Ca<sub>3</sub>Si<sub>9</sub>B<sub>36</sub>C (space group R3m), at 300 K by r2SCAN => median free path (heat carriers) 420 nm, median speed (heat carriers) 7.0 km/s, median lifetime (heat carriers) 52 ps
cubic spinel AgIn<sub>5</sub>S<sub>8</sub> (space group F-43m), at 600 K by r2SCAN => median free path (heat carriers) 26 nm, median speed (heat carriers) 2.1 km/s, median lifetime (heat carriers) 13 ps
HoPS (space group Pnma), at 300 K by r2SCAN => median free path (heat carriers) 32 nm, median speed (heat carriers) 2.4 km/s, median lifetime (heat carriers) 13 ps
Zr<sub>2</sub>N<sub>2</sub>Se (space group P6<sub>3</sub>/mmc), at 600 K by r2SCAN => median free path (heat carriers) 20 nm, median speed (heat carriers) 3.1 km/s, median lifetime (heat carriers) 5.9 ps